First-principles data

## tetragonal (P42/nmc) HfO2 with Ca on 3.12% of the cation sites and Ta on 6.25% of the cation sites, stress-free, one quasi-random Hf29Ta2CaO64 cell
DFT-PBEsol results
remark: not checked against measurements; the tetragonal cell is distorted, and is tetragonal only on average
mean optical permittivity: 5.21

## P21/c Hf0.25Zr0.75O2 with 3.12% of the cations replaced by Ba, charge-balanced by O vacancies at 1.56% site concentration, stress-free, one quasi-random Zr24Hf7BaO63 cell
DFT-PBEsol results
remark: not checked against measurements
mean optical permittivity: 5.21

## polar o-Hf0.5Zr0.5O2 co-doped on the cation sublattice with Sr (3.12%) and W (3.12%), stress-free, one quasi-random Hf15Zr15SrWO64 cell
DFT-PBEsol results
remark: not checked against measurements
mean optical permittivity: 5.37

## polar o-Hf0.5Zr0.5O2 co-doped on the cation sublattice with Sc (9.38%) and P (9.38%), stress-free, one quasi-random Hf13Zr13Sc3P3O64 cell
DFT (LDA) results
remark: not checked against measurements
mean optical permittivity: 5.09